Simulation summary

Calculations on Ta4Nb5Ru (P4/mmm) with DFT-r2SCAN yield an ε″ (interband, 3 eV) of 18 and an ε″ (interband, 5 eV) of 18. With DFT-r2SCAN, we obtain for Hf6AuIn intermetallic (Pm-3) an ε″ (interband, 3 eV) of 11 and an ε″ (interband, 5 eV) of 7.0. With DFT-r2SCAN, we obtain for Co3Ga intermetallic (Immm) an ε″ (interband, 3 eV) of 12 and an ε″ (interband, 5 eV) of 6.0. With DFT-r2SCAN, we obtain for LaMgNiSn2 intermetallic (P4/nmm) an ε″ (interband, 0.5 eV) of 33, an ε″ (interband, 0.75 eV) of 25, an ε″ (interband, 1 eV) of 21, an ε″ (interband, 1.25 eV) of 21, an ε″ (interband, 1.5 eV) of 21 and an ε″ (interband, 2 eV) of 20. With DFT-r2SCAN, we obtain for Sc6RuIr5 intermetallic (Cmmm) an ε″ (interband, 3 eV) of 8.0 and an ε″ (interband, 5 eV) of 20. With DFT-r2SCAN, we obtain for Al2Pt2Ni2MnTi (P-4m2) an ε″ (interband, 3 eV) of 14 and an ε″ (interband, 5 eV) of 8.4. Calculations on Ag7Au3Sb (silver gold antimonide) (P3m1) with DFT-r2SCAN yield an ε″ (interband, 3 eV) of 6.8 and an ε″ (interband, 5 eV) of 4.2. With DFT-r2SCAN, we obtain for V4GaAsN2 (P-6m2) an ε″ (interband, 3 eV) of 15 and an ε″ (interband, 5 eV) of 13.